NbOI2-type TaOCl2 monolayer, relaxed from a polar start by r2SCAN+rVV10 (remark: not checked against measurements; it has no polar well) => Ta-O distance for Ta with 6 neighbors 1.92 angstrom, smallest Ta-Cl separation for Ta atoms having 6 neighbors 2.44 angstrom, longest Ta-Cl distance for 6-coordinate Ta 2.52 angstrom
third transition state of the Ta-O cleavage reaction in the aqueous etching of Ta2O5 by HF (modeled with the TaO(OH)2-OTaO(OH)2 cluster), 6 further explicit waters, etchant at 1 mol/L, a path on which the metal first binds the new group; at this point: Ta-O breaks by B3LYP-D4/C-PCM => Ta-O bond distance (bond to the leaving group) 3.135 angstrom, unsigned wavenumber of the imaginary mode 46 cm^-1